Simulation summary

## AlN:Ca,Hf (8.33 and 8.33 cat%, respectively), layered hexagonal structure with the layers fixed flat, clamped to the wurtzite phase's (0001) plane at -1% biaxial strain, one quasi-random Al40Ca4Hf4N48 cell
HSE06 on r2SCAN+rVV10 geometries results
remark: not checked against measurements
valence-band maximum (VBM) position vs. that of the WZ film, with energies lined up at the anions: 0.86 eV
CBM relative to the wurtzite film's CBM (anion-aligned): 0.17 eV